Computed values

Within r²SCAN on r²SCAN+rVV10 geometries, an O atom (bonded to C and Si, and to Ru of the surface; one of 2 alike) of intact adsorbed Si(nPr)(OMe)3 on Ru(0001)-(2×2) with 0.25 ML of O in hcp sites (surface concentration Γ = 0.57 nm⁻²) is found to have a ground-state Bader charge of O of -1.35 e, a Bader charge on core-ionised O, counting the hole's positive charge of -0.82 e, a Bader electron gain ΔN of the adsorbate in response to core ionization (overestimates the transferred charge) of 0.32 and a peak-to-peak variation of the initial-state oxygen 1s shift among like atoms of 0.06 eV.
Within PW6B95-D3(BJ)//ωB97X-D3(BJ), the insertion reaction SiF<sub>4</sub> + SiHCl → SiHClFSiF<sub>3</sub> in the gas phase is found to have a reaction enthalpy ΔH<sub>r</sub> (298 K) of -156.7 kJ mol⁻¹.
Within transition-state theory with Eckart tunneling on r²SCAN-D4//ωB97X-D3(BJ), the gas-phase abstraction Rh(Me-amd)(CO)2 + Br → Rh(CH3NC(CH2)NCH3)(CO)2 + HBr (Me-amd: N,N'-dimethylacetamidinate) (remark: not checked against measurements; the pair may be trapped as a complex) is found to have a log10 of the high-pressure-limit rate constant (cm³ molecule⁻¹ s⁻¹) at 100 °C of -12.7, a log10 of the high-pressure-limit rate constant (cm³ molecule⁻¹ s⁻¹) at 200 °C of -12.6, a log10 of the high-pressure-limit rate constant (cm³ molecule⁻¹ s⁻¹) at 300 °C of -12.5 and a log10 of the high-pressure-limit rate constant (cm³ molecule⁻¹ s⁻¹) at 400 °C of -12.4.
A surface Ti atom (bonded to 2 H and 9 Ti, and to C of the adsorbate; level with the adsorbate-free surface's top heavy atom) beside reacted SiMe2(NMe2)2 (split into C4H10NSi (on Ti), 2 × H (on Ti) and C2H6N (on Ti)) on bare Ti(0001) (coverage 0.84 per nm²) was studied in r²SCAN on r²SCAN+rVV10 geometries (remark: other products may be lower), where its ground-state Bader charge of Ti equals 0.61 e and its Bader charge on core-ionised Ti, counting the hole's positive charge equals -0.19 e.
OH/H<sub>2</sub>O-terminated AlN(0001) (3:1, one ligand on every top Al) after HF adsorption at 4.0 nm⁻² (surface unit cell of 1.00 nm²) was studied in r²SCAN+rVV10 (remark: a rebuilt layer, which a real surface needn't reach; from a provisional projection; the polar slab has an unscreened field; the starting surface has a lower form), where its average ICOHP of the H-N bonds for added H coordinated to 1 N equals -9.09 eV and its mean BO(H–N) by ICOBI, added H bonded to 1 N equals 0.81.
Within r2SCAN, interstitial N diffusion in TaSi<sub>2</sub> (space group No. 180) (N adjacent to 1 Si and 2 Ta at the highest saddle for diffusion parallel to the (001) plane) is found to have a nearest N–Si separation of 1.71 Å, a nearest N–Ta separation of 2.00 Å, a distance between the N atom and the closest Si site of the perfect lattice of 1.41 Å and a nitrogen hopping distance of 1.67 Å.
Ru on the Al site (Ru<sub>Al</sub>) in α-Al<sub>2</sub>O<sub>3</sub> (charge +1, spin 1, about C1 symmetry, nucleus: O with 3 Al at 1.86 to 2.02 Å and 1 Ru at 1.95 Å, 1.95 Å from the atom with the most spin) was studied in r²SCAN on HSE06 geometries (remark: in a test radical the isotropic part was over 25% off the all-electron value), where its Fermi contact hyperfine coupling a<sub>iso</sub> of ¹⁷O equals -6.48 MHz and its ¹⁷O anisotropic hfi parameter (A∥ − a)/2 equals 3.96 MHz.
Y on the La site (Y<sub>La</sub>) in hexagonal La<sub>2</sub>O<sub>3</sub> (charge +1, spin 1/2, about C1 symmetry, nucleus: La with 7 O at 2.32 to 2.80 Å, 2.8 Å from the atom with the most spin) was studied in r²SCAN on HSE06 geometries, where its spin-up minus spin-down electron count in the atom's Voronoi cell equals -0.005 electrons.